We ran WC on CsYbBr3 (space group Pm-3m, cubic) and found that its isotropic aggregate V_P is 2.929 km s⁻¹, its transverse acoustic velocity v_T in polycrystalline form is 1.568 km s⁻¹ and its Debye temperature derived from elastic moduli is 157.4 K.

We ran DFT (r2SCAN) on MnNiSn (space group P63/mmc, hexagonal) and found that its isotropic aggregate V_P is 4.313 km s⁻¹, its transverse acoustic velocity v_T in polycrystalline form is 2.077 km s⁻¹ and its Debye temperature derived from elastic moduli is 280.2 K.

We ran PET-MAD-S 1.6 (machine-learned potential) on BeMg3S4 (space group P-43m, cubic) and found that its isotropic aggregate V_P is 6.899 km s⁻¹, its transverse acoustic velocity v_T in polycrystalline form is 3.504 km s⁻¹ and its Debye temperature derived from elastic moduli is 427.9 K.

We ran SevenNet-0 (machine-learned potential) on NiZn7 (space group Fm-3m) and found that its isotropic aggregate V_P is 3.811 km s⁻¹, its transverse acoustic velocity v_T in polycrystalline form is 1.097 km s⁻¹ and its Debye temperature derived from elastic moduli is 154.9 K.

When Cs3H2F (space group Cmmm, orthorhombic) is calculated with WC, the isotropic aggregate V_P is 2.670 km s⁻¹, the transverse acoustic velocity v_T in polycrystalline form is 1.571 km s⁻¹ and the Debye temperature derived from elastic moduli is 169.7 K.

We ran SevenNet-0 (machine-learned potential) on Ir7Ga (space group Fm-3m, cubic) and found that its isotropic aggregate V_P is 4.362 km s⁻¹, its transverse acoustic velocity v_T in polycrystalline form is 1.768 km s⁻¹ and its Debye temperature derived from elastic moduli is 243.9 K.

We ran DFT (r2SCAN) on MnFe4Pt3Pd4 (space group Pmmm, orthorhombic) (remark: not the ground state) and found that its isotropic aggregate V_P is 4.762 km s⁻¹, its transverse acoustic velocity v_T in polycrystalline form is 2.371 km s⁻¹ and its Debye temperature derived from elastic moduli is 326.6 K.

We ran PET-OMat-S (machine-learned potential) on Rh7Si (space group Fm-3m, cubic) and found that its isotropic aggregate V_P is 6.040 km s⁻¹, its transverse acoustic velocity v_T in polycrystalline form is 3.336 km s⁻¹ and its Debye temperature derived from elastic moduli is 461.5 K.

We ran rVV10 on TiFe4Ir (space group F-43m, cubic) and found that its isotropic aggregate V_P is 5.654 km s⁻¹, its transverse acoustic velocity v_T in polycrystalline form is 3.109 km s⁻¹ and its Debye temperature derived from elastic moduli is 443.3 K.

When Fe3NiN4 (space group P-43m, cubic) is calculated with PET-OMat-S (machine-learned potential), the isotropic aggregate V_P is 7.319 km s⁻¹, the transverse acoustic velocity v_T in polycrystalline form is 2.876 km s⁻¹ and the Debye temperature derived from elastic moduli is 456.7 K.

We ran MACE-MPA-0 (machine-learned potential) on CoAl2 (space group Fm-3m, cubic) and found that its isotropic aggregate V_P is 6.354 km s⁻¹, its transverse acoustic velocity v_T in polycrystalline form is 3.296 km s⁻¹ and its Debye temperature derived from elastic moduli is 447.1 K.

We ran PET-MAD-S 1.6 (machine-learned potential) on Zr6AgAu (space group Pm-3, cubic) and found that its isotropic aggregate V_P is 4.260 km s⁻¹, its transverse acoustic velocity v_T in polycrystalline form is 2.139 km s⁻¹ and its Debye temperature derived from elastic moduli is 258.4 K.

We ran MACE-MPA-0 (machine-learned potential) on PbIn2O4 (space group Fd-3m, cubic) and found that its isotropic aggregate V_P is 4.206 km s⁻¹, its transverse acoustic velocity v_T in polycrystalline form is 1.636 km s⁻¹ and its Debye temperature derived from elastic moduli is 219.0 K.

We ran DFT (PBEsol) on Ru2Pt2PdMn2Ni (space group C2/m, monoclinic) (keeping the Fe2Pt2PdMn2Ni lattice) and found that its isotropic aggregate V_P is 5.656 km s⁻¹, its transverse acoustic velocity v_T in polycrystalline form is 3.119 km s⁻¹ and its Debye temperature derived from elastic moduli is 439.4 K.

When Sc2Pt6B (space group Fm-3m) is calculated with MACE-MPA-0 (machine-learned potential) (remark: doubtful: the cell is unstable against strain in DFT), the isotropic aggregate V_P is 4.220 km s⁻¹, the transverse acoustic velocity v_T in polycrystalline form is 1.782 km s⁻¹ and the Debye temperature derived from elastic moduli is 241.3 K.

When CoPb2 (space group C2/m, monoclinic) is calculated with DFT (PBEsol), the isotropic aggregate V_P is 2.797 km s⁻¹, the transverse acoustic velocity v_T in polycrystalline form is 1.377 km s⁻¹ and the Debye temperature derived from elastic moduli is 165.7 K.

When Cd3SbI3 (space group Pm-3m, cubic) is calculated with PET-OMat-S (machine-learned potential), the isotropic aggregate V_P is 2.930 km s⁻¹, the transverse acoustic velocity v_T in polycrystalline form is 1.572 km s⁻¹ and the Debye temperature derived from elastic moduli is 161.4 K.

We ran CHGNet 0.3.0 (machine-learned potential) on Ba2HfFeO6 (space group Fm-3m, cubic) and found that its isotropic aggregate V_P is 5.130 km s⁻¹, its transverse acoustic velocity v_T in polycrystalline form is 2.705 km s⁻¹ and its Debye temperature derived from elastic moduli is 372.8 K.

When Ni2TiO4 (space group Fd-3m, cubic) is calculated with MACE-MPA-0 (machine-learned potential), the isotropic aggregate V_P is 7.241 km s⁻¹, the transverse acoustic velocity v_T in polycrystalline form is 3.797 km s⁻¹ and the Debye temperature derived from elastic moduli is 573.5 K.

We ran PET-OMat-S (machine-learned potential) on Sr3SnSe (space group Pm-3m, cubic) and found that its isotropic aggregate V_P is 3.425 km s⁻¹, its transverse acoustic velocity v_T in polycrystalline form is 1.940 km s⁻¹ and its Debye temperature derived from elastic moduli is 188.6 K.

We ran DFT (r2SCAN) on Cu3Co2PtNi2 (space group Fmmm) and found that its isotropic aggregate V_P is 5.200 km s⁻¹, its transverse acoustic velocity v_T in polycrystalline form is 2.647 km s⁻¹ and its Debye temperature derived from elastic moduli is 387.5 K.

We ran MACE-MPA-0 (machine-learned potential) on TaW2 (space group Fd-3m, cubic) and found that its isotropic aggregate V_P is 4.843 km s⁻¹, its transverse acoustic velocity v_T in polycrystalline form is 2.329 km s⁻¹ and its Debye temperature derived from elastic moduli is 301.0 K.

When NbRh2 (space group Fd-3m, cubic) is calculated with PET-OMat-S (machine-learned potential), the isotropic aggregate V_P is 5.968 km s⁻¹, the transverse acoustic velocity v_T in polycrystalline form is 3.255 km s⁻¹ and the Debye temperature derived from elastic moduli is 431.5 K.

When Sr2Au6In (space group Fm-3m) is calculated with PET-MAD-S 1.6 (machine-learned potential), the isotropic aggregate V_P is 2.787 km s⁻¹, the transverse acoustic velocity v_T in polycrystalline form is 1.108 km s⁻¹ and the Debye temperature derived from elastic moduli is 129.8 K.

When Ir7Pb (space group Fm-3m, cubic) is calculated with DFT (PBEsol), the isotropic aggregate V_P is 5.078 km s⁻¹, the transverse acoustic velocity v_T in polycrystalline form is 2.838 km s⁻¹ and the Debye temperature derived from elastic moduli is 381.8 K.

We ran DFT (r2SCAN) on CsMg2Cd2As3 (space group P4mm, tetragonal) and found that its isotropic aggregate V_P is 3.391 km s⁻¹, its transverse acoustic velocity v_T in polycrystalline form is 1.966 km s⁻¹ and its Debye temperature derived from elastic moduli is 215.2 K.

We ran PET-OMat-S (machine-learned potential) on V12W2SiGe (space group Fm-3, cubic) and found that its isotropic aggregate V_P is 5.956 km s⁻¹, its transverse acoustic velocity v_T in polycrystalline form is 2.926 km s⁻¹ and its Debye temperature derived from elastic moduli is 407.9 K.

We ran GFN1-xTB (tight binding) on ZnCu7 (space group Fm-3m, cubic) and found that its isotropic aggregate V_P is 3.193 km s⁻¹, its transverse acoustic velocity v_T in polycrystalline form is 1.141 km s⁻¹ and its Debye temperature derived from elastic moduli is 158.7 K.

We ran DFT (PBEsol) on TlYbBr3 (space group Pm-3m, cubic) (remark: doubtful: two programs disagree under PBEsol) and found that its isotropic aggregate V_P is 2.645 km s⁻¹, its transverse acoustic velocity v_T in polycrystalline form is 1.389 km s⁻¹ and its Debye temperature derived from elastic moduli is 143.4 K.

We ran PET-OMat-S (machine-learned potential) on TiFeNiZn (space group F-43m) and found that its isotropic aggregate V_P is 5.896 km s⁻¹, its transverse acoustic velocity v_T in polycrystalline form is 3.155 km s⁻¹ and its Debye temperature derived from elastic moduli is 453.0 K.

We ran DFT (PBEsol) on Fe2Al (space group P-3m1, trigonal) and found that its isotropic aggregate V_P is 6.564 km s⁻¹, its transverse acoustic velocity v_T in polycrystalline form is 3.564 km s⁻¹ and its Debye temperature derived from elastic moduli is 520.2 K.

When Sc4TiAsTe2 (space group P2/m, monoclinic) is calculated with hybrid DFT (HSE06) (remark: not the ground state), the isotropic aggregate V_P is 4.435 km s⁻¹, the transverse acoustic velocity v_T in polycrystalline form is 2.363 km s⁻¹ and the Debye temperature derived from elastic moduli is 272.9 K.